r²SCAN predicts that ScNi4Ga (F-43m) has a scandium 3d density of states at the Fermi energy per eV per scandium atom of 0.32, a nickel 3d density of states at the Fermi energy per eV per nickel atom of 0.77, a gallium 4s density of states at the Fermi energy per eV per gallium atom of 0.053 and a gallium 4p density of states at the Fermi energy per eV per gallium atom of 0.45. r²SCAN gives Au5Zn6 (Immm) a gold 5d density of states at the Fermi energy per eV per gold atom of 0.064 and a zinc 3d density of states at the Fermi energy per eV per zinc atom of 0.005. r²SCAN gives TiNb3Ru4 (P4/mmm) a titanium 3d density of states at the Fermi energy per eV per titanium atom of 0.35, a niobium 4d density of states at the Fermi energy per eV per niobium atom of 0.82 and a ruthenium 4d density of states at the Fermi energy per eV per ruthenium atom of 0.50. r²SCAN+rVV10 predicts that SrCoB (P4/nmm) has a strontium 4d density of states at the Fermi energy per eV per strontium atom of 0.28, a cobalt 3d density of states at the Fermi energy per eV per cobalt atom of 0.21 and a boron 2p density of states at the Fermi energy per eV per boron atom of 0.097. r²SCAN gives ScNi3Ga2 (P6/mmm) a scandium 3d density of states at the Fermi energy per eV per scandium atom of 0.66, a nickel 3d density of states at the Fermi energy per eV per nickel atom of 0.42, a gallium 4s density of states at the Fermi energy per eV per gallium atom of 0.024 and a gallium 4p density of states at the Fermi energy per eV per gallium atom of 0.27. r²SCAN+rVV10 predicts that Rb2Zn2SbAs (P-6m2) has a zinc 3d density of states at the Fermi energy per eV per zinc atom of 0.001, an antimony 5s density of states at the Fermi energy per eV per antimony atom of 0.00, an antimony 5p density of states at the Fermi energy per eV per antimony atom of 0.043, an arsenic 4s density of states at the Fermi energy per eV per arsenic atom of 0.001 and an arsenic 4p density of states at the Fermi energy per eV per arsenic atom of 0.00. r²SCAN predicts that Ba2SrPd2 (P4/mbm) has a barium 5d density of states at the Fermi energy per eV per barium atom of 0.35, a strontium 4d density of states at the Fermi energy per eV per strontium atom of 0.24 and a palladium 4d density of states at the Fermi energy per eV per palladium atom of 0.054. r²SCAN predicts that ScMgZn4 (P6/mmm) has a scandium 3d density of states at the Fermi energy per eV per scandium atom of 1.26 and a zinc 3d density of states at the Fermi energy per eV per zinc atom of 0.009. r²SCAN predicts that Ca3AgIn3 (C2/m) has a calcium 3d density of states at the Fermi energy per eV per calcium atom of 0.35, a silver 4d density of states at the Fermi energy per eV per silver atom of 0.051, an indium 5s density of states at the Fermi energy per eV per indium atom of 0.040 and an indium 5p density of states at the Fermi energy per eV per indium atom of 0.61. r²SCAN gives LaFeCuSi2 (I-4m2) a lanthanum 5d density of states at the Fermi energy per eV per lanthanum atom of 0.57, a lanthanum 4f density of states at the Fermi energy per eV per lanthanum atom of 0.073, an iron 3d density of states at the Fermi energy per eV per iron atom of 0.98, a copper 3d density of states at the Fermi energy per eV per copper atom of 0.084 and a silicon 3p density of states at the Fermi energy per eV per silicon atom of 0.18. r²SCAN gives NbNi9Al2 (P4/mmm) a niobium 4d density of states at the Fermi energy per eV per niobium atom of 0.14, a nickel 3d density of states at the Fermi energy per eV per nickel atom of 0.55 and an aluminum 3p density of states at the Fermi energy per eV per aluminum atom of 0.083. r²SCAN gives MnPd6Ag3 (P21/m) a manganese 3d density of states at the Fermi energy per eV per manganese atom of 0.083, a palladium 4d density of states at the Fermi energy per eV per palladium atom of 0.47 and a silver 4d density of states at the Fermi energy per eV per silver atom of 0.054. r²SCAN predicts that CuGa2Se4 (P-42m) has a copper 3d density of states at the Fermi energy per eV per copper atom of 0.91, a gallium 4s density of states at the Fermi energy per eV per gallium atom of 0.008, a gallium 4p density of states at the Fermi energy per eV per gallium atom of 0.037 and a selenium 4p density of states at the Fermi energy per eV per selenium atom of 0.74. r²SCAN predicts that RhPdB (Fdd2) has a rhodium 4d density of states at the Fermi energy per eV per rhodium atom of 0.58, a palladium 4d density of states at the Fermi energy per eV per palladium atom of 0.42 and a boron 2p density of states at the Fermi energy per eV per boron atom of 0.097. r²SCAN gives LaMg2Sn2 (P4/mmm) a lanthanum 5d density of states at the Fermi energy per eV per lanthanum atom of 0.66, a lanthanum 4f density of states at the Fermi energy per eV per lanthanum atom of 0.14, a tin 5s density of states at the Fermi energy per eV per tin atom of 0.058 and a tin 5p density of states at the Fermi energy per eV per tin atom of 0.35. r²SCAN+rVV10 predicts that Zr2PSe2 (R-3m) has a zirconium 4d density of states at the Fermi energy per eV per zirconium atom of 0.51, a phosphorus 3p density of states at the Fermi energy per eV per phosphorus atom of 0.076 and a selenium 4p density of states at the Fermi energy per eV per selenium atom of 0.16. r²SCAN gives Fe3Ni12Al (P4/mmm) an iron 3d density of states at the Fermi energy per eV per iron atom of 0.20, a nickel 3d density of states at the Fermi energy per eV per nickel atom of 0.54 and an aluminum 3p density of states at the Fermi energy per eV per aluminum atom of 0.17. r²SCAN gives Ca2Mg3In (R-3m) a calcium 3d density of states at the Fermi energy per eV per calcium atom of 0.74, an indium 5s density of states at the Fermi energy per eV per indium atom of 0.050 and an indium 5p density of states at the Fermi energy per eV per indium atom of 0.54. r²SCAN predicts that SrCr6S8 (R-3) has a strontium 4d density of states at the Fermi energy per eV per strontium atom of 0.013, a chromium 3d density of states at the Fermi energy per eV per chromium atom of 0.16 and a sulfur 3p density of states at the Fermi energy per eV per sulfur atom of 0.032. r²SCAN gives Y6IrS4 (Cmcm) an yttrium 4d density of states at the Fermi energy per eV per yttrium atom of 0.55, an iridium 5d density of states at the Fermi energy per eV per iridium atom of 0.31 and a sulfur 3p density of states at the Fermi energy per eV per sulfur atom of 0.062. r²SCAN+U predicts that Li2Fe3PtO8 (R-3m) has an iron 3d density of states at the Fermi energy per eV per iron atom of 0.14, a platinum 5d density of states at the Fermi energy per eV per platinum atom of 0.33 and an oxygen 2p density of states at the Fermi energy per eV per oxygen atom of 0.25. r²SCAN predicts that MnPdTiSe4 (Cm) has a manganese 3d density of states at the Fermi energy per eV per manganese atom of 0.24, a palladium 4d density of states at the Fermi energy per eV per palladium atom of 0.84, a titanium 3d density of states at the Fermi energy per eV per titanium atom of 0.62 and a selenium 4p density of states at the Fermi energy per eV per selenium atom of 0.38. r²SCAN gives SrScIn2 (Pmma) a strontium 4d density of states at the Fermi energy per eV per strontium atom of 0.40, a scandium 3d density of states at the Fermi energy per eV per scandium atom of 1.00, an indium 5s density of states at the Fermi energy per eV per indium atom of 0.034 and an indium 5p density of states at the Fermi energy per eV per indium atom of 0.33. r²SCAN gives Sc3TiGa4 (Pmma) a scandium 3d density of states at the Fermi energy per eV per scandium atom of 0.61, a titanium 3d density of states at the Fermi energy per eV per titanium atom of 0.50, a gallium 4s density of states at the Fermi energy per eV per gallium atom of 0.031 and a gallium 4p density of states at the Fermi energy per eV per gallium atom of 0.12. r²SCAN gives CaPd3Al5 (Cmcm) a calcium 3d density of states at the Fermi energy per eV per calcium atom of 0.33, a palladium 4d density of states at the Fermi energy per eV per palladium atom of 0.15 and an aluminum 3p density of states at the Fermi energy per eV per aluminum atom of 0.32. r²SCAN predicts that MgFeGe (P4/nmm) has an iron 3d density of states at the Fermi energy per eV per iron atom of 0.67, a germanium 4s density of states at the Fermi energy per eV per germanium atom of 0.030 and a germanium 4p density of states at the Fermi energy per eV per germanium atom of 0.41. r²SCAN gives CaPtSi (P21/c) a calcium 3d density of states at the Fermi energy per eV per calcium atom of 0.15, a platinum 5d density of states at the Fermi energy per eV per platinum atom of 0.11 and a silicon 3p density of states at the Fermi energy per eV per silicon atom of 0.20. r²SCAN gives Sc5CoCu2 (Pbam) a scandium 3d density of states at the Fermi energy per eV per scandium atom of 0.84, a cobalt 3d density of states at the Fermi energy per eV per cobalt atom of 0.35 and a copper 3d density of states at the Fermi energy per eV per copper atom of 0.12. r²SCAN predicts that HfCrFe (Imma) has a hafnium 5d density of states at the Fermi energy per eV per hafnium atom of 0.53, a chromium 3d density of states at the Fermi energy per eV per chromium atom of 0.69 and an iron 3d density of states at the Fermi energy per eV per iron atom of 0.48. r²SCAN predicts that BaCa2Pt (Cmcm) has a barium 5d density of states at the Fermi energy per eV per barium atom of 0.76, a calcium 3d density of states at the Fermi energy per eV per calcium atom of 0.30 and a platinum 5d density of states at the Fermi energy per eV per platinum atom of 0.068. r²SCAN predicts that CuAgSn (F-43m) has a copper 3d density of states at the Fermi energy per eV per copper atom of 0.095, a silver 4d density of states at the Fermi energy per eV per silver atom of 0.073, a tin 5s density of states at the Fermi energy per eV per tin atom of 0.062 and a tin 5p density of states at the Fermi energy per eV per tin atom of 0.61. r²SCAN gives CaPt2Ga (R-3m) a calcium 3d density of states at the Fermi energy per eV per calcium atom of 0.23, a platinum 5d density of states at the Fermi energy per eV per platinum atom of 0.23, a gallium 4s density of states at the Fermi energy per eV per gallium atom of 0.054 and a gallium 4p density of states at the Fermi energy per eV per gallium atom of 0.46.